r²SCAN+D3(BJ) run on Sc₄Rh₂CuZn (space group R3̄m, no. 166), V(Sc)⁰ (8-fold site), 32-atom simulation cell, with respect to the elemental phases finished: ΔE_f = 2.55 eV
PBEsol run on Ba₄SnP (space group P4/mmm, no. 123), V(Sn)⁰, 24-atom simulation cell, with respect to the elemental phases finished: ΔE_f = 2.47 eV
r²SCAN+rVV10 run on Mg5Ag2Zn (space group Pbam), neutral Zn vacancy, 32-atom cell, from the pure elements finished: ΔE_f = 0.37 eV
PBEsol run on BaLa₂RuO₆ (space group R3̄, no. 148), V(La)⁰, 40-atom simulation cell, with respect to the elemental phases finished: ΔE_f = 5.55 eV
PET-OMat-S (machine-learned potential) run on ZrRuPdGa (space group I4̄m2, no. 119), Ru(Zr)⁰, 32-atom simulation cell, with respect to the elemental phases finished: ΔE_f = 2.29 eV
r²SCAN run on Hf₂Ti₃VN₆ (space group Pm, no. 6), Hf(Ti)⁰ (site 2 of 3), 24-atom simulation cell, with respect to the elemental phases (remark: doubtful) finished: ΔE_f = 0.12 eV
r²SCAN run on WSeTe (space group Pmmn, no. 59), Se(Te)⁰, 24-atom simulation cell, with respect to the elemental phases (remark: doubtful: it includes the strain energy of another functional's geometry) finished: ΔE_f = -0.81 eV
r²SCAN run on LaCu4AsP2 (space group P4/nmm), neutral P-on-Cu antisite, 32-atom cell, from the pure elements finished: ΔE_f = 2.14 eV
HSE06 run on MgSc₂Sn (space group P4/mmm, no. 123), Mg(Sc)⁰, 32-atom simulation cell, with respect to the elemental phases (remark: doubtful: it includes the strain energy of another functional's geometry) finished: ΔE_f = 0.32 eV
HSE06 run on Nb₇V (space group I4/mmm, no. 139), v(Nb)⁰ (next to 13 Nb and 1 V), vanadium-rich, 32 atoms/cell (remark: doubtful: it includes the strain energy of another functional's geometry) finished: ΔE_f = 2.98 eV
SevenNet-l3i5+D3(BJ) (machine-learned potential) run on YSc₄AlN₆ (space group C2/m, no. 12), V(Sc)⁰ (site 2 of 2), 36-atom simulation cell, with respect to the elemental phases finished: ΔE_f = 8.24 eV
LDA run on NbWIrO₉ (space group P3, no. 143), V(O)⁰ (next to 1 Nb and 1 W), 36-atom simulation cell, with respect to the elemental phases (remark: doubtful: it includes the strain energy of another functional's geometry) finished: ΔE_f = 1.44 eV
mBEEF run on Pb₇Se₃Te₄ (space group Cm, no. 8), Hᵢ⁰, 42-atom simulation cell, with respect to the elemental phases (remark: doubtful: it includes the strain energy of another functional's geometry) finished: ΔE_f = 1.78 eV
PET-OMat-S (machine-learned potential) run on NbCoNiAl (space group F4̄3m, no. 216), V(Ni)⁰, 32-atom simulation cell, with respect to the elemental phases finished: ΔE_f = 0.78 eV
MACE-MPA-0+D3(BJ) (machine-learned potential) run on ZrCl2I2 (space group P2/c), neutral I vacancy, 30-atom cell, from the pure elements finished: ΔE_f = 2.19 eV
PBEsol run on Ca₂Pt₄Zn₃Ga (space group P4̄m2, no. 115), V(Pt)⁰ (site 2 of 3), 30-atom simulation cell, with respect to the elemental phases finished: ΔE_f = 1.61 eV
PBEsol run on FeNi₂ (space group P6̄2m, no. 189), Hᵢ⁰, iron-rich, 27 atoms/cell finished: ΔE_f = -0.10 eV
PET-OMat-S (machine-learned potential) run on ordered In₀.₃₇₅Ga₀.₅Al₀.₁₂₅N (space group R3m, no. 160), V(Ga)⁰ (site 2 of 4), 48-atom simulation cell, with respect to the elemental phases finished: ΔE_f = 6.73 eV
HSE06 run on ordered Sn₀.₁₈₇₅Si₀.₈₁₂₅ (space group Cm, no. 8), V(Si)⁰ (site 5 of 13), silicon-rich, 32 atoms/cell (remark: doubtful: it includes the strain energy of another functional's geometry) finished: ΔE_f = 2.23 eV
SevenNet-0 (machine-learned potential) run on MgZn7SSe7 (space group Cm), neutral S interstitial, 32-atom cell, from the pure elements finished: ΔE_f = 1.52 eV
r²SCAN run on WPd2 (space group Immm), neutral Pd vacancy, 27-atom cell, Pd-rich finished: ΔE_f = 2.57 eV
r²SCAN+rVV10 run on Ni6ZnSn (space group P-6m2), neutral Zn-on-Ni antisite (site 2 of 2), 24-atom cell, from the pure elements (remark: doubtful: it includes the strain energy of another functional's geometry) finished: ΔE_f = -0.22 eV
PBEsol+D3(BJ) run on Sr₂Ag₄ZnAl₃ (space group P4̄m2, no. 115), V(Al)⁰ (5-fold site), 40-atom simulation cell, with respect to the elemental phases (remark: doubtful: it includes the strain energy of another functional's geometry) finished: ΔE_f = 1.17 eV
HSE06 run on Sc₂InHf₂N₅ (space group C2/m, no. 12), Oᵢ⁰, 30-atom simulation cell, with respect to the elemental phases (remark: doubtful: it includes the strain energy of another functional's geometry) finished: ΔE_f = -0.56 eV
HSE06 run on ordered AgSn₀.₅Ge₀.₅Te₂ (space group Fmm2, no. 42), Hᵢ⁰, 32-atom simulation cell, with respect to the elemental phases (remark: doubtful: it includes the strain energy of another functional's geometry) finished: ΔE_f = 0.97 eV
BEEF-vdW run on Fe₅Co₃B₄ (space group Cm, no. 8), V(B)⁰ (next to 2 B, 1 Co and 7 Fe), 36-atom simulation cell, with respect to the elemental phases (remark: doubtful: it includes the strain energy of another functional's geometry) finished: ΔE_f = 1.43 eV
PET-OMAD-S (machine-learned potential) run on Ni₂InBi (space group P6̄m2, no. 187), In(Bi)⁰ (site 1 of 2), 36-atom simulation cell, with respect to the elemental phases finished: ΔE_f = -0.40 eV
r²SCAN run on CrNbCN (space group R3m, no. 160), Nb(Cr)⁰, 28-atom simulation cell, with respect to the elemental phases finished: ΔE_f = -0.41 eV
MACE-MPA-0 (machine-learned potential) run on EuCuSb (space group P6₃/mmc, no. 194), Sbᵢ⁰, 24-atom simulation cell, with respect to the elemental phases finished: ΔE_f = 1.98 eV
PBEsol run on ordered Ga₀.₂₅Al₀.₇₅As₀.₇₅Sb₀.₂₅ (space group Pmm2, no. 25), Fᵢ⁰, 32-atom simulation cell, with respect to the elemental phases finished: ΔE_f = -2.91 eV
r²SCAN run on Sr5Si2As (space group I4/mcm), neutral As interstitial, 32-atom cell, from the pure elements finished: ΔE_f = -1.15 eV
PET-OMat-S+D3(BJ) (machine-learned potential) run on NaAu3ZrTe4 (space group P-43m), neutral Zr-on-Na antisite, 36-atom cell, from the pure elements finished: ΔE_f = 1.89 eV